Computed values

[HSE06 hybrid DFT] ordered Sr0.5Ca0.5O [No. 166], -1% biaxial strain in the (0001) plane: out-of-plane strain ε⊥ for the (0001) orientation = 0.568 %